monoclinic HfO2 in P21/c, interstitial Ta, net spin 1 μB at charge 0 and 0 μB at charge -1 by DFT-HSE06 => configuration-coordinate difference ΔQ between the q = 0 and q = -1 equilibrium geometries 2.12 amu^½ Å, largest atomic displacement between the 0 and -1 charge states 0.10 Å